Calculated properties

According to LDA, a (100) film of TlInSe (about 11 Å thick (on the ordered crystal's own axes), with Cs for the outermost Tl) has an ionisation energy of 2.4 eV.